Simulation summary

[PBEsol] NiPtGeSi in Pmm2, no. 25: transverse speed of sound in a polycrystal = 2.337 km/s, elastic Debye temperature = 326.9 K